First-principles data

crystal  space group  system  functional  remark  result
LiGaSSe  Pmn21  -  DFT (LDA)  -  calculated width of the largest electronic gap close to E$_{F}$ 0.614 eV; calculated energy gap between occupied and unoccupied states 0.614 eV
MnNi$_{2}$P$_{2}$Sc(010) slab  Pmc2$_{1}$  13.7 Å slab  DFT-r2SCAN  doubtful  electron work function 3.07 eV